Calculated properties

NaBH₄ [P4₂/nmc, no. 137] / HSE06 / formation enthalpy -0.35 eV atom⁻¹; vs experiment: NaBH4 (Fm-3m): formation enthalpy -188.6 kJ/mol (298 K)
Al₆BeO₁₀ [P2₁/c, no. 14] / MACE-MPA-0 (a learned potential that was trained on PBE), at its own relaxed structure and not DFT's / formation enthalpy -2.94 eV atom⁻¹; vs experiment: Al6BeO10 (phase not stated): formation enthalpy -5624 kJ/mol (298 K)
MnCsBr₃ [P6₃/mmc, no. 194] / r2SCAN+D3 / theoretical Eg 3.27 eV
CsNbB2O6 [Pmn21], on the r2SCAN structure / QSGW / theoretical Eg 7.18 eV